When HfTiSi4 (F222) is calculated with DFT-LDA (remark: doubtful: it includes the strain energy of another functional's geometry), the formation enthalpy is -0.60 eV per atom.
When ordered Hf₀.₅Zr₀.₂₅Ti₀.₂₅O₂ (#82) is calculated with GGA-PBEsol, the average electron effective mass is 2.90 m_e.
When a thin (100)-oriented layer of PdSn (thickness of about 9 Å, with substitution of the outermost Sn by Si) is calculated with GGA-PBE, the mean distance to the closest neighbouring atom is 2.575 Å, the thickness between the outermost atoms is 7.514 Å and the substituent–host NN distance in the slab is 2.443 Å.
When a (010) slab of ordered Ge₀.₅Si₀.₅O₂ (#7) (14.3-Å-thick slab) is calculated with SevenNet-0 (machine-learned potential), the surface energy per unit area is 1.41 J/m2.
When the (110) surface of Li2O (Fm-3m) (4.9 Å film) is calculated with GGA-PBE, the electron affinity (EA) is 1.74 eV.
When GdTl₃ (#221) is calculated with GGA-PBE, the net magnetization is 1.75 Bohr magnetons per atom.
We ran GGA-PBEsol on antimony substituting for tungsten in a sheet of WSeTe (sublattice concentration 1/12) (remark: doubtful) and found that its work function is 4.91 eV.
When a (100) slab of ScPO₄ (#82) (5.7-Å-thick slab) is calculated with GGA-PBE, the mean distance to the closest neighbouring atom is 1.621 Å, the film thickness (nucleus to nucleus) is 2.490 Å and the minimum interatomic distance is 1.542 Å.
We ran GGA-PBEsol on a neutral Hf-on-Zr antisite in HfZrN2 (P4/nmm) (32-atom cell) and found that its mean outward displacement of first-shell atoms from the defect site is -0.032 Å and its largest displacement of a host atom is 0.037 Å.
We ran PET-OMAD-S (machine-learned potential) on a (100) slab of TiSi (#65) (9.0-Å-thick slab) and found that its surface energy per unit area is 1.67 J/m2.
When a (010) slab of double perovskite MgLa₂TiO₆ (11.1-Å-thick slab) is calculated with GGA-PBEsol, the electron affinity (EA) is 2.87 eV.
When a sheet of In3GaSe4 (Pm) (1 layer) is calculated with optB88-vdW, the computed E_g is 1.40 eV.
We ran GGA-PBEsol on a (110) slab of LiAlF₄ (#215) (8.8-Å-thick slab) and found that its computed direct band gap is 6.668 eV.
We ran SCAN on a (101̄0) slab of AlN (10.8-Å-thick slab) (remark: doubtful: it includes the strain energy of another functional's geometry) and found that its surface energy per unit area is 2.41 J/m2.
When the (001) surface of alpha-cristobalite SiO2 (P41212) (10.6 Å film) is calculated with HSE06@PBE, the ionization potential (IP) is 9.48 eV. Experiment gives SiO2 (amorphous) an ionisation energy of 9.4 eV.
We ran CHGNet 0.3.0+D3(BJ) (machine-learned potential) on the (10-10) surface of Rb2SnF6 (P-3m1) (16.1 Å film) and found that its surface energy per unit area is 0.27 J/m2.